DFT results

## amorphous SiO2 with 4.1 OH/nm², reaction [C4H9O3P]H* + Ru(EtCp)(dmpd) → [C4H9O3P]Ru(EtCp)* + Hdmpd (Ru(EtCp)(dmpd) = (2,4-dimethylpentadienyl)(ethylcyclopentadienyl)ruthenium) at a full inhibitor layer of butylphosphonic acid (bound by BuPO3H2 + OH* → PC4H10O3* + H2O; 3.4 per nm²), lateral cell area: 1.45 nm²
rev-vdW-DF2//r2SCAN+rVV10 results
remark: not checked against measurements; one patch of a glass that a learned potential made; the separated products may be too high; the slab has a lower form
reaction energy (from the separated reactants to the separated products): 1.25 eV

## the reaction CF3C(O)CC(CF3)O* → CC(CF3)O* + CF3CO* on Ru(0001)
optB88-vdW//rev-vdW-DF2 results
remark: not checked against measurements
reaction energy (each species adsorbed separately): -0.10 eV

## PH3(a) → PH2(a) + H(a) on the Rh(111) facet
rev-vdW-DF2 results
remark: not checked against measurements
reaction energy (each species adsorbed separately): -0.82 eV

## BN(a) → B(a) + N(a) dissociation step on the Mo(110) facet
RPBE//rev-vdW-DF2 results
remark: not checked against measurements
reaction energy (each species adsorbed separately): 0.40 eV